Calculated properties

compound & case & method & remark & initial-state energy relative to the isolated neutral site and gas-phase H$_2$O [eV] \\
\hline
an O vacancy near the interface of amorphous La2O3 on amorphous SiO2 & 1.2 Å into the amorphous SiO2 from interface 1, total charge 0, reaction: Si-Si + H2O → Si-OH + H-Si & HSE06 & one path at one site in one model; the reactants have a lower arrangement; not checked against measurements & -0.06 \\